Calculated properties

GW (G₀W₀@HSE06) gives RbKCdS₂ (space group I4̄m2, #119) a theoretical band gap of 2.61 eV.
r2SCAN gives PtCo3Si4 (space group R3) an elastic constant C33 of 387.9 GPa, an elastic constant C44 of 82.13 GPa, a Poisson's ratio (Hill average) of 0.334, a longitudinal speed of sound in a polycrystal of 6.364 km/s, a transverse speed of sound in a polycrystal of 3.179 km/s and an elastic Debye temperature of 470.6 K.
r2SCAN predicts that Cs₂NaAlH₆ (space group Fm3̄m, #225) has a volume of 15.9 Å³ per atom.
LDA gives ZrIrBi (space group F-43m) a lowest optical phonon at the zone centre (negative if imaginary) of 152.9 cm⁻¹.
rMS-RPBEl gives Co₂Si (space group P6̄2m, #189) a theoretical band gap of 0.00 eV. As measured, Co2Si (Pnma) has a band gap of 0 eV (metallic, no gap).
MACE-MPA-0 (machine-learned potential) predicts that Hf3ZrC2S2 (space group P3m1) has an energy of formation of -1.38 eV per atom.
r2SCAN predicts that LuAgSSe (space group R-3m) has an energy of formation of -1.38 eV per atom.
PET-MAD-S 1.6 (machine-learned potential) predicts that Cd₅ZnS₅Se (space group P3m1, #156) has a lowest optical phonon at the zone centre (negative if imaginary) of 24.50 cm⁻¹, a mean lattice thermal conductivity at 300 K of 7.826 W/(m K), a lattice thermal conductivity across the c axis at 300 K of 8.123 W/(m K), a lattice thermal conductivity along the c axis at 300 K of 7.234 W/(m K) and a mean lattice thermal conductivity at 300 K with a single isotope of each element of 8.140 W/(m K).